Compound; Symmetry; Functional; K_0 [GPa]
Cr₃AlMn₂S₈; R3̄m; r²SCAN; 89
platinum monosilicide; P2₁2₁2₁; LDA; 191
Sc2Te; Pnma; r²SCAN+rVV10; 75
GeSi₂Te₆; C2/c; r²SCAN+rVV10; 21
Pd₂Na₂Sb; C2/c; r²SCAN; 42
defect chalcopyrite CdAl2Te4; I-4; r²SCAN+rVV10; 33
CoBaKF₆; F4̄3m; r²SCAN+U; 47
disilver selenide; Pnma; r²SCAN+rVV10; 74